DFT results

1. a-In-Ga-O (cation ratio In:Ga = 2:1), In atom (bonded to 5 O; to 6 O without the defect; 3.96 Å from the defect) at an O vacancy (charge +2; the missing O was bonded to 2 In and 1 Ga; nearest metals In at 2.2 Å, In at 2.2 Å, Ga at 2.9 Å, In at 3.1 Å and Ga at 3.2 Å): DFT (r2SCAN) (remark: such values missed their lab check, which had only other elements; a learned potential made the glass) C_Q (e²qQ/h) of ¹¹⁵In 249 MHz, EFG tensor asymmetry 0.10
2. amorphous In2O3, In atom (bonded to 5 O; 3.90 Å from the defect) at interstitial H (charge -1; as H on metal; nearest metals In at 1.9 Å, In at 2.0 Å, In at 2.9 Å, In at 3.3 Å and In at 3.4 Å): HSE06 on r2SCAN geometries (remark: such values missed their lab check, which had only other elements; a learned potential made the glass; the structure isn't a minimum in HSE06; usually not the lowest form at this charge; the sign means little, as η is near 1) C_Q (e²qQ/h) of ¹¹⁵In -180 MHz
3. a-In-Ga-O (cation ratio In:Ga = 3:1), In atom (bonded to 5 O; to 6 O without the defect; 2.51 Å from the defect) at an O vacancy (charge +2; the missing O was bonded to 4 In; nearest metals In at 2.5 Å, In at 2.6 Å, In at 2.7 Å, In at 2.8 Å and Ga at 2.9 Å): HSE06 on r2SCAN geometries (remark: such values missed their lab check, which had only other elements; a learned potential made the glass) C_Q (e²qQ/h) of ¹¹⁵In -390 MHz
4. a-In–Ga–Zn–O with cation ratio In:Ga:Zn = 2:1:3, In atom (bonded to 5 O; to 6 O without the defect; 2.60 Å from the defect) at an O vacancy with one H 2.6 Å away (charge -1; as H on metal; the missing O was bonded to 3 In and 1 Zn; the metals nearest to the vacant site are In at 1.8 Å, Zn at 2.3 Å, In at 2.3 Å, In at 2.6 Å and Zn at 2.8 Å): DFT (r2SCAN) (remark: such values missed their lab check, which had only other elements; a learned potential made the glass; it may ionize in a larger cell; metals trap two of the electrons, and in HSE06 such forms are almost never as stable as charge +1) C_Q (e²qQ/h) of ¹¹⁵In 235 MHz, EFG tensor asymmetry 0.66